formula; symmetry; case; method; remark; result
hexagonal SrCo2Al9; P6/mmm; r2SCAN-optimized geometry; r2SCAN + spin-orbit coupling; -; average carrier speed at the Fermi level 7.59 ×10⁵ m/s
bare α-Al2O3(0001); -; "C atom (in C2H5; bonded to 2 H and C, and to Al of the surface) of reacted GaEt3 (split into C4H10Ga (on Al and O) and C2H5 (on Al)), coverage 0.73 per nm²"; r2SCAN ΔSCF on r2SCAN+rVV10 geometries; "its lab check passed, but had no case like this; other products may be lower"; C 1s binding energy (referenced to the vacuum level of the adsorbate-free surface, calibrated to one measured line) 288.06 eV
bare W(110); -; "MoOCl4 adsorbed on a full inhibitor layer of butanethiol (bound by BuSH → C4H9* + S* + ½ H2; 2.7 per nm²), 1.48 nm² cell"; transition-state theory on rev-vdW-DF2//r2SCAN+rVV10; "not checked against measurements; the inhibitors move aside, over an unknown barrier; with estimated vibrations"; "Arrhenius activation energy of molecular desorption at 400 °C 1.87 eV; log10 k_des (k_des in s⁻¹) for desorption of the intact molecule at 250 °C -0.1; log10 k_des (k_des in s⁻¹) for desorption of the intact molecule at 400 °C 4.0; log10 k_des (k_des in s⁻¹) for desorption of the intact molecule at 550 °C 6.5"
decomposition of surface-bound CH3CC to surface-bound CH2CC and hydrogen adatom on Mo(321); -; -; harmonic transition-state theory on RPBE//rev-vdW-DF2; -; "log10(k_f/s⁻¹) at 200 °C 8.7; log10(k_f/s⁻¹) at 300 °C 9.4; log10(k_f/s⁻¹) at 400 °C 9.9; log10 of the reverse rate coefficient in s⁻¹ per surface site at 300 °C, for unit coverages of the reacting species 6.3"
Gd-doped zinc-blende AlN (16.7% of cations replaced); -; stress-free, Al40Gd8N48 SQS supercell, one configuration; r2SCAN+rVV10; -; "average AIM (Bader) charge of Al 2.48 e; average AIM (Bader) charge of Gd 1.84 e; average AIM (Bader) charge of N -2.38 e"
clean Ru(0001) surface; -; "reaction AlMe3 → C3H8Al* + H* (by C-H scission; AlMe3 = trimethylaluminium) at a full inhibitor layer of butanethiol (bound by BuSH → C4H9S* + ½ H2; 5.7 per nm²), simulation cell cross-section 1.57 nm²"; rev-vdW-DF2//r2SCAN+rVV10; "not checked against measurements; a higher saddle may lie on the way; other bonds change too; the inhibitors move aside, over an unknown barrier; the top may be a constrained point on the way into the layer"; "E_TS relative to the separated reactants 2.42 eV; ΔE_TS, inhibited minus uninhibited surface, each at its best site 3.71 eV"
amorphous HfO2 film surface with an areal OH density of 6.7/nm²; -; "reaction [C6H5N]H* + Hf(NMe2)4 → [C6H5N]Hf(NMe2)3* + HNMe2 (Hf(NMe2)4 = tetrakis(dimethylamido)hafnium) at a full inhibitor layer of aniline (bound by aniline + OH* → C6H6N* + H2O; 4.2 per nm²), less one molecule per cell,, simulation cell cross-section 1.19 nm²"; ωB97M-V//r2SCAN+rVV10; "not checked against measurements; one patch of a glass that a learned potential made"; "E_TS relative to the separated reactants 0.40 eV; E_TS − E_IS, with the adsorbed state as initial state (IS) 1.50 eV; reaction energy to the adsorbed products, relative to the separated reactants -0.31 eV; reaction energy including product desorption, relative to the separated reactants -0.30 eV"
amorphous Si2N2O surface terminated with 1.7 NH2, 3.4 OH and 3.4 NH groups per nm²; -; reaction O-H* + MoOCl4 → O-MoCl4(OH)*, simulation cell cross-section 1.18 nm²; HSE06-D3(BJ)//r2SCAN+rVV10; "not checked against measurements; its edge-sharing tetrahedra may be unusually reactive; one patch of a glass that a learned potential made; the product is barely a minimum; the slab has a lower form"; reaction energy to the adsorbed products, relative to the separated reactants -0.36 eV
bare hexagonal La2O3(0001); -; reaction Hf(NMe2)4 → Hf(NMe2)3* + NMe2* (dissociative adsorption), periodic surface cell, 1.20 nm²; r2SCAN+rVV10; the saddle may be that of another motion; "change in activation energy on including ZPE, with the adsorbed state as the initial state 0.00 eV; zero-point energy correction to the transition-state energy relative to the separated reactants 0.00 eV"
O-deficient site (V_O) with added S close to the a-Al2O3/a-InGaZn4O7 interface; -; at a depth of 0.2 Å in amorphous Al2O3 from interface 1; DFT-HSE06; "one site in one model; a metastable level; the glass itself may hold the carrier; includes a wider rearrangement of the stack; this method missed its lab check"; trap energy E_T − E_V for the +4/+3 transition, with respect to the a-InGaZn4O7 valence band 2.20 eV
elementary step *CH2NH → *CH2N + *H on the Si/Ti-terminated (131) facet of TiSi2 (C54 structure, a < b < c); -; -; r2SCAN+rVV10//rev-vdW-DF2; not checked against measurements; ΔE_r (each adsorbed species calculated separately) -0.19 eV
amorphous In-Ga-Zn-O (In:Ga:Zn = 2:3:1); -; "O atom (bonded to 1 In and 2 Ga; 2.83 Å from the defect) at an O vacancy (charge 0; the missing O was bonded to 1 In and 2 Ga; nearest metals Ga at 1.5 Å, Ga at 1.5 Å, In at 2.3 Å, Ga at 2.7 Å and Ga at 3.5 Å)"; DFT-r2SCAN; "not checked against measurements; a learned potential made the glass; with the core hole its sign may differ"; "initial-state O 1s core-level shift (CLS) from the mean O binding energy in the defect-free film -0.14 eV; defect-induced initial-state shift in the O 1s binding energy of the same atom -0.20 eV"
the reaction Zn(acac)* → Zn* + acac* on Co(0001); -; acac: acetylacetonate; rev-vdW-DF2; "this method missed its lab check; the saddle is mainly another motion than the bond's breaking"; activation energy from the adsorbed reactant 0.35 eV
In3AlAs4; P-43m; interstitial Si, an ordered alloy; r2SCAN+rVV10 with HSE06 band edges; "a lower state may be missing; the guest may have taken a host atom's site; an unsure finite-size correction; such peaks were too low in GaN"; PL band maximum ħω_max for radiative capture of a CBM electron in charge state +4 0.55 eV
proton bound to O at the 180° domain wall on (11-20) in R3c LiTaO3; -; Y wall, defect charge +1 e, site (0.25, 0.625, 0.875) of the paraelectric rhombohedral parent cell, A_wall = 81 Å² per defect; PBEsol on r2SCAN+rVV10 geometries; "not checked against measurements; a deeper place may be missing; uncorrected for its images' field, which can attract the wall"; binding energy between defect and domain wall, E_b > 0 for attraction 0.098 eV
cubic NiAl (nickel monoaluminide); Pm-3m; randomly distributed substitutional Al on Ni sites, Ni-site fraction 6%, overall site fraction 2.8/100; DFT-PBEsol; -; "typical Ni–Ni nearest-neighbor distance 2.83 Å; typical shortest Ni–Al distance for each Ni atom 2.45 Å; typical Al–Al nearest-neighbor distance 2.78 Å"
a free-standing (101) film of 7 cation layers cut from monoclinic (P21/c) Hf0.5Zr0.5O2; -; Hf and Zr in alternate planes, bare; one-shot HSE06 on r2SCAN+rVV10 orbitals and geometries; not checked against measurements; "γ_surf (mean of both faces) 1.64 J/m^2; energy with respect to the bulk monoclinic (P21/c) phase 600.4 meV per cation"
gaseous LiF; -; name: lithium fluoride; B2GP-PLYP-D3(BJ)//ωB97X-D3(BJ); not checked against measurements; "vertical ionisation energy (VIE) 11.54 eV; adiabatic IE 11.00 eV; vertical electron affinity 0.33 eV; vertical detachment energy (VDE) of the anion 0.38 eV"
gaseous Rh(acac)(C4H6); -; name: (acetylacetonato)(butadiene)rhodium; ωB97M-V//ωB97X-D3(BJ); -; "Rh(4d) character of the hole left by vertical ionisation 84 %; Rh(5s) character of the hole left by vertical ionisation 6 %; O(2p) character of the hole left by vertical ionisation 4 %; r_rms (ionized orbital, vertical ionization) 1.2 Å"
cubic Ag2ScAl; Fm-3m; -; TASK; not checked against measurements; ρ₀λ figure of merit in the constant-mean-free-path approximation 14.0 ×10⁻¹⁶ Ω m²
silanol-terminated SiO2 (α-cristobalite, (101) face) with 4.9 single ≡Si–OH sites per nm²; -; "C atom (in C4H12NOSi; bonded to 3 H and Si) of the adsorbed product of the step O-SiMe2(NMe2)* + N2O → O-SiMe(NMe2)(OMe)* + N2 (earlier: SiMe2(NMe2)2 binds at O-H and loses NMe2 as HNMe2), surface coverage 0.61 nm⁻²"; r2SCAN ΔSCF on r2SCAN+rVV10 geometries; "not checked against measurements; the product may have lower forms"; "C 1s core-electron binding energy shift (ΔCEBE) from C with 3 H and one Si as bonded neighbors in an isolated Me2Si(NMe2)2 molecule 0.81 eV; initial-state contribution to ΔE_B(C 1s), referenced to the C site with one Si and 3 H neighbors in Si(CH3)2[N(CH3)2]2(g) 1.19 eV; final-state term of the C 1s CLS vs C bonded to 3 H and Si in SiMe2(NMe2)2(g) -0.38 eV"
stepped Rh(211) with one Rh atom at a depth of 0.7 Å replaced by S; -; S moves off-site on relaxation; RPBE on rescaled rev-vdW-DF2 geometries; "the same calculation in rev-vdW-DF2 missed its lab check on pure metals; metastable, as a structure with a displaced host atom lies over 1 eV lower; reference state: run without spin, though it may be magnetic"; segregation energy relative to the equivalent site 4.5 Å below the surface (negative if this site is favored) -2.07 eV
Al3Ti thermal ALD with alternating Ti(C6H6)2 and Al(C2H5)3 pulses, Ti(C6H6)2 first, on Al-terminated Al3Ti(110); -; doses: 10 Pa for 2 s then 100 Pa for 10 s, with 5 s purges; a mean-field microkinetic model on RPBE//rev-vdW-DF2 (worse than guessing on published processes); "this model missed its lab check; the model has no sink for the precursor's carbon, so any that stays limits growth; saturation is unsure, as dense layers rebuild the surface; no growth of Al3Ti, with solid C favoured; that may be false, as this functional puts deposition too far uphill"; "net Al atom uptake per ALD cycle at 300 °C 0.00 atoms/nm²; net Ti atom uptake per ALD cycle at 300 °C 0.00 atoms/nm²"
loss of one N(CH3)2 ligand from Al(N(CH3)2)2I* to form Al(N(CH3)2)I* and N(CH3)2* on aluminum-terminated Al3Ta(110); -; -; harmonic transition-state theory on RPBE//rev-vdW-DF2; -; "log10(k_f/s⁻¹) at 200 °C 3.8; log10(k_f/s⁻¹) at 300 °C 5.4; log10(k_f/s⁻¹) at 400 °C 6.6; log10 of the reverse rate coefficient in s⁻¹ per surface site at 300 °C, for unit coverages of the reacting species 5.2; base-10 logarithm of the reactive sticking coefficient at 300 °C -1.6"